DFT results

Task: estimate the HSE06 hybrid DFT result for SrMgLiSi2 (P42/mmc, No. 131) (remark: doubtful: it includes the strain energy of another functional's geometry).
Answer: heat of formation -0.4 eV/atom

Q: What does PET-MAD-S 1.6+D3(BJ) (machine-learned potential) give for ordered Rb0.4Na0.6Br (C2/m, No. 12)?
A: The V/N is 32 Å³ per atom.

Q: What does r2SCAN meta-GGA give for brannerite-type zinc metavanadate (uniaxially strained by +1% along [001])?
A: The hole effective mass m_h* harmonically averaged over directions is 1.277 m₀, the energy relative to the unstrained structure is 0.182 meV per atom and the σ (uniaxial, tension positive) is 0.839 GPa.

Q: What does r2SCAN meta-GGA give for B2Se3 (P3121)?
A: The heat of formation is 0.0 eV/atom.

Task: estimate the r2SCAN meta-GGA result for BaSr3O3 (Imm2) (remark: doubtful).
Answer: electron band mass 0.34 m₀

Q: What does DFT-LDA give for IrCu4Ag (P3m1, No. 156) (uniaxially strained by +1% along [11-20])?
A: The energy relative to the unstrained structure is 0.658 meV per atom and the σ (uniaxial, tension positive) is 1.739 GPa.

Q: What does evGW0@r2SCAN give for Y3AsS3 (Cm) (on the lattice of In3AsS3)?
A: The calculated minimum direct band gap is 2.805 eV and the optical transition energy (median) is 6.259 eV.

Task: estimate the DFT (PBEsol) result for Y5HfN6 (C2/m, No. 12).
Answer: V/N 14 Å³ per atom

Task: estimate the r2SCAN+rVV10 result for molybdenum(VI) tetrachloride oxide (I4, No. 79).
Answer: V/N 23 Å³ per atom

Q: What does DFT-LDA give for SrBi2S4 (R-3m, No. 166)?
A: The hole effective mass m_h* harmonically averaged over directions is 0.259 m₀, the Voigt–Reuss–Hill shear modulus is 31.36 GPa, the modulus of elasticity (Hill average) is 79.34 GPa, the elastic stiffness c11 is 107.7 GPa and the elastic stiffness c12 is 33.49 GPa.

Task: estimate the r2SCAN meta-GGA result for In3Y4BN8 (P3m1, No. 156) (at a pressure of 10 GPa).
Answer: calculated E_g 0.5 eV

Q: What does r2SCAN-L give for TiRh6Ga (P4/mmm, No. 123) (remark: doubtful: it includes the strain energy of another functional's geometry)?
A: The heat of formation is -0.5 eV/atom.